Calculations on near-interfacial V_O in an amorphous SiO<sub>2</sub>/InGaZnO<sub>4</sub> bilayer, both layers amorphous (d = 3.2 Å from interface 1 into a-SiO<sub>2</sub>, local coordination 2 × Si) with TASK (remark: one site in one model; a metastable level in HSE06; the same calculation in HSE06 missed its lab check) yield a thermodynamic transition level ε(+1/0) relative to the valence band maximum of amorphous InGaZnO<sub>4</sub> of 0.28 eV.
With HISS, we obtain for a near-interface O vacancy with added NH, for a-Al<sub>2</sub>O<sub>3</sub> on a-InGaZnO<sub>4</sub> (a-Al<sub>2</sub>O<sub>3</sub> side of interface 1, d = 2.0 Å) (remark: one site in one model; a metastable level in HSE06; the glass itself may hold the carrier; includes a wider rearrangement of the stack; the same calculation in HSE06 missed its lab check) a thermodynamic transition level ε(+2/+1) relative to the valence band maximum of amorphous InGaZnO<sub>4</sub> of 2.97 eV.